HSE06 run on hafnium zirconium zinc oxide Hf3Zr3Zn2O2 [Cm] finished: ΔHf = -1.21 eV per atom
HSE06 run on Ta-Pd-In-Ga compound TaPd9InGa [I4/mmm] (remark: doubtful: it includes the strain energy of another functional's geometry) finished: ΔHf = -0.65 eV per atom
PBEsol run on ZnSnPSb [Cc] finished: ΔHf = -0.08 eV per atom
HSE06 run on vanadium palladium nickel germanide VPd2NiGe2 [P-4m2] (remark: doubtful: it includes the strain energy of another functional's geometry) finished: ΔHf = -0.43 eV per atom
SevenNet-0 (machine-learned potential) run on Mn-Fe-Pt-Ni compound Mn2FePt4Ni4 [Immm] (remark: doubtful: it relaxed to a cell whose proportions differ from the given one's by over 8%) finished: ΔHf = -0.13 eV per atom
r²SCAN+D3(BJ) run on ordered Cd0.875Hg0.125O [Cmmm] finished: ΔHf = -1.16 eV per atom
PBEsol run on La2Y6Ge3Se5 [R-3m] finished: ΔHf = -1.56 eV per atom
PBEsol run on Ni-Al compound Ni8Al [I4/mmm] finished: ΔHf = -0.18 eV per atom
PET-OMAD-S (machine-learned potential) run on yttrium nitride Y4N3 [I4/mmm] finished: ΔHf = -1.57 eV per atom
r²SCAN run on Ru-Co-Al compound Ru2CoAl3 [I4/mmm] finished: ΔHf = -0.66 eV per atom
PET-OMat-S (machine-learned potential) run on Zr3Ti5Si8 [Pm] finished: ΔHf = -0.81 eV per atom
r²SCAN run on Ir-Cu-Au-Zn compound Ir4CuAuZn6 [C2/m] finished: ΔHf = -0.22 eV per atom
TM run on Sr2Pb2Sb2O [I4mm] finished: ΔHf = -0.98 eV per atom
MACE-MPA-0 (machine-learned potential) run on Pd-Sn-Pb compound Pd9Sn2Pb [P-3m1] finished: ΔHf = -0.44 eV per atom
PET-OMat-S (machine-learned potential) run on lanthanum copper nickel germanide LaCuNiGe2 [I-4m2] finished: ΔHf = -0.62 eV per atom
rev-vdW-DF2 run on Mn-Fe-Co compound Mn3Fe4Co [Pmm2] (remark: doubtful: it includes the strain energy of another functional's geometry) finished: ΔHf = -0.03 eV per atom
SevenNet-l3i5 (machine-learned potential) run on manganese rhodium gold antimonide Mn4Rh3AuSb4 [P-43m] finished: ΔHf = -0.23 eV per atom
TM run on In6AlP5Sb2 [R3m] (remark: doubtful: it includes the strain energy of another functional's geometry) finished: ΔHf = -0.09 eV per atom
PET-OMAD-S (machine-learned potential) run on tantalum titanium niobium germanide TaTiNb4Ge4 [P4/m] finished: ΔHf = -0.55 eV per atom
PBEsol run on Na2PdCl6 [R-3] (remark: doubtful: it includes the strain energy of another functional's geometry) finished: ΔHf = -1.10 eV per atom
r²SCAN-L run on Sn2BiSbSe5 [Cm] (remark: doubtful: it includes the strain energy of another functional's geometry) finished: ΔHf = -0.34 eV per atom
BLYP run on Ta-W-Mo compound Ta3WMo8 [Immm] (remark: doubtful: it includes the strain energy of another functional's geometry) finished: ΔHf = -0.11 eV per atom
r²SCAN+SOC run on La-Zn-Ga compound La2Zn3Ga2 [C2/m] (remark: doubtful: it includes the strain energy of another functional's geometry) finished: ΔHf = -0.51 eV per atom
MACE-MPA-0 (machine-learned potential) run on lutetium scandium zinc silicide Lu5ScZn5Si [Cmm2] finished: ΔHf = -0.40 eV per atom
rSCAN run on CsRb3Ge2Cl6Br2 [Amm2] (remark: doubtful: it includes the strain energy of another functional's geometry) finished: ΔHf = -1.63 eV per atom
r²SCAN+D3(BJ) run on InBNP [Cm] finished: ΔHf = 0.09 eV per atom
r²SCAN run on strontium manganese nickel germanide SrMnNiGe2 [I-4m2] finished: ΔHf = -0.49 eV per atom
BEEF-vdW run on NiC2N2Se2 [C2/m] finished: ΔHf = 0.26 eV per atom
PBEsol run on Zr-Pt-Cu-Ag compound Zr2Pt12CuAg [I4/mmm] finished: ΔHf = -0.57 eV per atom
HSE06 run on calcium palladium germanide Ca6Pd2Ge [P-62m] (remark: doubtful: it includes the strain energy of another functional's geometry) finished: ΔHf = -0.54 eV per atom
BLYP run on barium lanthanum antimonide BaLa5Sb6 [C2/m] (remark: doubtful: it includes the strain energy of another functional's geometry) finished: ΔHf = -1.24 eV per atom
r²SCAN run on ZrFeNi4 [F-43m] finished: ΔHf = -0.27 eV per atom